CuAl<sub>2</sub> (copper dialuminide) (No. 140), C16-type, sheared along [001] on the (110) plane, remaining stresses relaxed to zero
functional: r2SCAN
remark: past the first instability in r2SCAN
strain normal to the plane (at 24.5% shear strain): 4.9 %

BeCu (No. 221), (112)[-1-11] shear loading, all other σ<sub>ij</sub> = 0
functional: r2SCAN
strain normal to the plane (at 1.4% shear strain): 0.3 %
strain normal to the plane (at 3.5% shear strain): 0.8 %
strain normal to the plane (at 7% shear strain): 1.8 %
strain normal to the plane (at 10.5% shear strain): 2.7 %
strain normal to the plane (at 12.2% shear strain): 3.2 %
strain normal to the plane (at 14% shear strain): 3.7 %

Co (cobalt) (No. 194), (0001)[2-1-10] shear loading, all other σ<sub>ij</sub> = 0
functional: PBEsol
strain normal to the plane (at 1.4% shear strain): 0.0 %
strain normal to the plane (at 3.5% shear strain): 0.1 %
strain normal to the plane (at 7% shear strain): 0.3 %
strain normal to the plane (at 10.5% shear strain): 0.7 %

AlTi<sub>2</sub>N (No. 194), MAX phase, (0001)[1-100] shear, other stresses relaxed
functional: r2SCAN
strain normal to the plane (at 13.1% shear strain): 1.6 %
strain normal to the plane (at 13.6% shear strain): 1.7 %
strain normal to the plane (at 14% shear strain): 1.8 %